DFT results

IrBr3 (iridium(III) bromide) (C2/m), temperature: 600 K by r²SCAN+rVV10 -> median group velocity v_g of the heat carriers in the direction of maximum thermal conductivity 1.6 km/s, median phonon scattering time for heat-carrying modes in the direction of best heat conduction 11 ps
AuGaS2 (Cc), at 600 K by r²SCAN -> median group velocity v_g of the heat carriers in the direction of maximum thermal conductivity 1.6 km/s, median phonon scattering time for heat-carrying modes in the direction of best heat conduction 17 ps
NpOCl4 (I4/m), temperature: 300 K by r²SCAN+rVV10 -> median group velocity v_g of the heat carriers in the direction of maximum thermal conductivity 4.5 km/s, median phonon scattering time for heat-carrying modes in the direction of best heat conduction 2.9 ps
WMoSe4 (P-3m1), at 300 K by r²SCAN+rVV10 -> median velocity of phonons carrying heat along the worst-conducting direction 1.5 km/s, median lifetime of heat-carrying phonons along the direction of lowest thermal conductivity 160 ps
Nb3SeI3Br4 (P3m1), temperature: 600 K by r²SCAN+rVV10 -> median group velocity v_g of the heat carriers in the direction of maximum thermal conductivity 1.7 km/s, median phonon scattering time for heat-carrying modes in the direction of best heat conduction 9.5 ps
SnGeTe2 (R3m), temperature: 300 K by r²SCAN+rVV10 -> median group velocity v_g of the heat carriers in the direction of maximum thermal conductivity 0.97 km/s, median phonon scattering time for heat-carrying modes in the direction of best heat conduction 15 ps
NbSe2Cl2 (P-1), temperature: 300 K by r²SCAN+rVV10 -> median velocity of phonons carrying heat along the worst-conducting direction 1.3 km/s, median lifetime of heat-carrying phonons along the direction of lowest thermal conductivity 46 ps
PbCrO(BO3) (Pnma), temperature: 600 K by r²SCAN+U -> median group velocity v_g of the heat carriers in the direction of maximum thermal conductivity 2.1 km/s, median phonon scattering time for heat-carrying modes in the direction of best heat conduction 15 ps
CaV2O6 (calcium metavanadate) (C2/m), temperature: 300 K by r²SCAN -> median velocity of phonons carrying heat along the worst-conducting direction 2.0 km/s, median lifetime of heat-carrying phonons along the direction of lowest thermal conductivity 2.2 ps
α-TiNI (Pmmn), at 300 K by r²SCAN+rVV10 -> median velocity of phonons carrying heat along the worst-conducting direction 1.6 km/s, median lifetime of heat-carrying phonons along the direction of lowest thermal conductivity 91 ps
Zr2S (Pnnm), temperature: 600 K by r²SCAN -> median group velocity v_g of the heat carriers in the direction of maximum thermal conductivity 2.4 km/s, median phonon scattering time for heat-carrying modes in the direction of best heat conduction 6.6 ps
Tl2Ni3Se4 (Fmmm), temperature: 300 K by r²SCAN -> median group velocity v_g of the heat carriers in the direction of maximum thermal conductivity 0.99 km/s, median phonon scattering time for heat-carrying modes in the direction of best heat conduction 2.2 ps